## monoclinic Nb13LiO33 (C2/m), shear strain of +1.5% between the [100] and [010] directions
BEEF-vdW results
remark: doubtful: the cells may differ in a second way, such as a distortion that only some of them made, so their differences needn't come from the stated change
calculated bandgap: 2.1 eV

## orthorhombic IrAsTe (Pca21), [010] axis strained uniaxially by -2.25%
r2SCAN meta-GGA results
electron effective mass: 0.77 mₑ

## cubic PbRhHfLi (F-43m)
revTPSS results
volume: 17 Å^3/atom

## tetragonal Au5VAs (P4/mmm)
DFT-LDA results
remark: not the ground state
elastic modulus C13: 130.2 GPa
elastic modulus C33: 170.7 GPa
elastic modulus C44: 41.33 GPa
max. atomic spin moment ms: 2.122 μ_B
MAE (positive for easy axis): 0.348 meV atom⁻¹
Ku: 3.196 MJ/m³

## tetragonal InCd2AgSe4 (I-42m)
AM05 results
B0: 54 GPa

## monoclinic SnMoHf2Te6S2 (P2/m)
PBEsol+DMFT results
largest paramagnetic-state d-shell local moment at long times: 1.953 μ_B
maximum equal-time d-shell moment: 2.477 μ_B

## trigonal TaW2Se4Te2 (P3m1), using the W2VSe4Te2 cell parameters
HSE06 hybrid DFT results
calculated bandgap: 0.0 eV

## Nb4Mn (I4/m), on the lattice of V4Mn
HSE06 hybrid DFT results
electronic density of states near the Fermi level (within about 0.2 eV): 0.528 states/eV per atom

## InSbS3Se (P1)
HSE06 hybrid DFT results
B0: 13 GPa

## tetragonal CrMo2NbN2 (P4mm), +3% biaxial strain parallel to (001)
DFT (PBEsol) results
calculated bandgap: 0.0 eV

## tetragonal Ru5Mo2W3 (P4/mmm), using the Nb3Mo2Ru5 cell parameters
DFT (PBEsol) results
electronic density of states near the Fermi level (within about 0.2 eV): 1.008 states/eV per atom

## C11b niobium disilicide (I4/mmm)
PET-OMat-S (machine-learned potential) results
formation energy per atom: -0.4 eV atom⁻¹
experimental value: NbSi2 (P6222): formation enthalpy -32.1 kcal/mol (298 K)

## rhombohedral erbium oxyfluoride, +2% biaxial strain parallel to (0001)
HSE06 hybrid DFT results
max. atomic spin moment ms: 2.956 μ_B

## hexagonal CuNiLa2Ge2 (P-6m2)
MACE-MPA-0 (machine-learned potential) results
formation energy per atom: -0.7 eV atom⁻¹

## triclinic C28H24N2O4S4 (P-1)
r²SCAN+D3(BJ) results
a-axis length: 4.727 Å
cell length b: 11.03 Å
cell length c: 12.61 Å
mass per unit volume: 1.546 g cm⁻³
avg. NN distance rNN: 1.202 Å
shortest center-to-vertex distance in the C coordination polyhedron: 1.079 Å

## cubic Al3ScN4 (P-43m)
PET-MAD-S 1.6 (machine-learned potential) results
longitudinal sound velocity vl (polycrystalline): 9.607 km/s
speed of sound (shear waves, polycrystal): 5.300 km/s
Debye temperature from elastic wave velocities: 781.1 K